Computed values

Compound & Case & Functional & Remark & Result \\
\hline
Ag_5 adsorbed on O-for-N substituted TiN(111) (the next N layer fully replaced by O) & minimum-energy configuration found, non-reacted with the surface & r2SCAN+rVV10 & this method missed its lab check; an idealized termination & island binding energy per atom with respect to well-separated adatoms (> 0 if bound) 0.64 eV; single-atom removal energy, referenced to an isolated adatom on the surface 0.63 eV; formation energy per atom relative to the bulk metal 1.25 eV; binding energy per atom relative to free atoms (positive = bound) 1.92 eV; binding energy relative to separate adsorbed clusters of 3 and 2 atoms (positive if bound) 1.17 eV \\
Sn_3 on α-cristobalite SiO$_2$(101) with 4.9 F/nm² & minimum-energy configuration found, non-reacted with the surface & rev-vdW-DF2 & the same calculation in r2SCAN+rVV10 missed its lab check & island binding energy per atom with respect to well-separated adatoms (> 0 if bound) 1.73 eV; single-atom removal energy, referenced to an isolated adatom on the surface 2.82 eV \\
Mo cluster of 4 atoms on the Si(111) surface, each top Si site bearing a single CH$_3$ & minimum-energy configuration found, non-reacted with the surface & HSE06+D3(BJ)//r2SCAN+rVV10 & the same calculation in r2SCAN+rVV10 missed its lab check; an atom lies within the surface; includes the cost of raising sunken adatoms to the surface; rests on an intact structure that is metastable against reacting with the surface & island binding energy per atom with respect to well-separated adatoms (> 0 if bound) 0.01 eV \\